Simulation summary

crystal & symmetry & functional & result \\
\hline
La$_6$Ru$_2$Ag & No. 12 & r2SCAN meta-GGA & mean Bader basin volume (La) 27.0 Å³; mean Bader basin volume (Ru) 26.4 Å³; mean Bader basin volume (Ag) 39.0 Å³ \\
BaAuGa$_2$Sn & No. 107 & r2SCAN meta-GGA & mean Bader basin volume (Ba) 26.9 Å³; mean Bader basin volume (Au) 27.9 Å³; mean Bader basin volume (Ga) 19.8 Å³; mean Bader basin volume (Sn) 29.3 Å³ \\
Y$_2$Pt$_4$ZnGe$_3$ & No. 115 & r2SCAN meta-GGA & mean Bader basin volume (Y) 15.5 Å³; mean Bader basin volume (Pt) 23.1 Å³; mean Bader basin volume (Zn) 12.8 Å³; mean Bader basin volume (Ge) 15.4 Å³ \\
Y$_3$ScAg$_2$ & No. 123 & r2SCAN meta-GGA & mean Bader basin volume (Y) 20.5 Å³; mean Bader basin volume (Sc) 28.4 Å³; mean Bader basin volume (Ag) 31.4 Å³ \\
YCo$_4$In & No. 216 & r2SCAN meta-GGA & mean Bader basin volume (Y) 13.7 Å³; mean Bader basin volume (Co) 14.2 Å³; mean Bader basin volume (In) 18.7 Å³ \\
HgZn$_2$In$_2$Cl$_6$ & No. 2 & r²SCAN+rVV10 & mean Bader basin volume (Hg) 37.6 Å³; mean Bader basin volume (Zn) 12.1 Å³; mean Bader basin volume (In) 27.4 Å³; mean Bader basin volume (Cl) 29.3 Å³ \\
VMnRuPt & No. 47 & r2SCAN meta-GGA & mean Bader basin volume (V) 9.7 Å³; mean Bader basin volume (Mn) 10.3 Å³; mean Bader basin volume (Ru) 16.8 Å³; mean Bader basin volume (Pt) 19.3 Å³ \\
Zr2Fe2In & Cmmm & r2SCAN meta-GGA & mean Bader basin volume (Zr) 15.8 Å³; mean Bader basin volume (Fe) 16.8 Å³; mean Bader basin volume (In) 26.1 Å³ \\
La$_2$Cd$_2$SbPO$_2$ & No. 99 & r2SCAN meta-GGA & mean Bader basin volume (La) 20.6 Å³; mean Bader basin volume (Cd) 19.8 Å³; mean Bader basin volume (Sb) 35.7 Å³; mean Bader basin volume (P) 27.9 Å³; mean Bader basin volume (O) 13.9 Å³ \\
GdCrOS$_2$ & No. 12 & r2SCAN meta-GGA & mean Bader basin volume (Gd) 15.0 Å³; mean Bader basin volume (Cr) 9.3 Å³; mean Bader basin volume (O) 11.8 Å³; mean Bader basin volume (S) 22.4 Å³ \\
K$_2$NiNp$_3$O$_{12}$ & No. 2 & r²SCAN+U & mean Bader basin volume (K) 22.6 Å³; mean Bader basin volume (Ni) 8.6 Å³; mean Bader basin volume (Np) 13.8 Å³; mean Bader basin volume (O) 16.1 Å³ \\
Sc$_2$W$_3$O$_{12}$ & No. 60 & r2SCAN meta-GGA & mean Bader basin volume (Sc) 8.4 Å³; mean Bader basin volume (W) 12.1 Å³; mean Bader basin volume (O) 18.8 Å³ \\
KTaP$_2$O$_6$(P$_2$O$_7$) & No. 19 & r2SCAN meta-GGA & mean Bader basin volume (K) 18.8 Å³; mean Bader basin volume (Ta) 8.9 Å³; mean Bader basin volume (P) 3.0 Å³; mean Bader basin volume (O) 17.3 Å³ \\
Rb$_3$SnSb$_3$ & No. 8 & r²SCAN+rVV10 & mean Bader basin volume (Rb) 32.3 Å³; mean Bader basin volume (Sn) 38.3 Å³; mean Bader basin volume (Sb) 49.2 Å³ \\
HfPd$_6$Cu & No. 123 & r2SCAN meta-GGA & mean Bader basin volume (Hf) 12.1 Å³; mean Bader basin volume (Pd) 16.1 Å³; mean Bader basin volume (Cu) 11.8 Å³ \\
Y$_3$Zn$_9$Ge$_2$ & No. 71 & r2SCAN meta-GGA & mean Bader basin volume (Y) 16.0 Å³; mean Bader basin volume (Zn) 17.5 Å³; mean Bader basin volume (Ge) 21.8 Å³ \\
SrLaFeRuO$_6$ & No. 7 & r²SCAN+U & mean Bader basin volume (Sr) 15.3 Å³; mean Bader basin volume (La) 17.5 Å³; mean Bader basin volume (Fe) 7.4 Å³; mean Bader basin volume (Ru) 10.4 Å³; mean Bader basin volume (O) 11.9 Å³ \\
C$_3$H$_3$NOS$_2$ & No. 14 & r²SCAN+rVV10 & mean Bader basin volume (C) 7.9 Å³; mean Bader basin volume (H) 4.6 Å³; mean Bader basin volume (O) 17.7 Å³; mean Bader basin volume (N) 13.8 Å³; mean Bader basin volume (S) 28.4 Å³ \\
LaRh2SnAs & P4/nmm & r2SCAN meta-GGA & mean Bader basin volume (La) 21.8 Å³; mean Bader basin volume (Rh) 20.5 Å³; mean Bader basin volume (Sn) 21.3 Å³; mean Bader basin volume (As) 18.0 Å³ \\
Sc$_2$TiRh$_3$ & No. 65 & r2SCAN meta-GGA & mean Bader basin volume (Sc) 10.0 Å³; mean Bader basin volume (Ti) 9.8 Å³; mean Bader basin volume (Rh) 22.0 Å³ \\
tetragonal TlSe & No. 140 & r²SCAN+rVV10 & mean Bader basin volume (Tl) 25.7 Å³; mean Bader basin volume (Se) 30.9 Å³ \\
PbCl$_3$ & No. 59 & r²SCAN+rVV10 & mean Bader basin volume (Pb) 22.7 Å³; mean Bader basin volume (Cl) 28.2 Å³ \\
MgVB3 & Cmcm & r2SCAN meta-GGA & mean Bader basin volume (Mg) 5.5 Å³; mean Bader basin volume (V) 8.4 Å³; mean Bader basin volume (B) 11.0 Å³ \\
Sr$_2$OsH$_6$ & No. 225 & r2SCAN meta-GGA & mean Bader basin volume (Sr) 18.3 Å³; mean Bader basin volume (Os) 19.2 Å³; mean Bader basin volume (H) 9.1 Å³ \\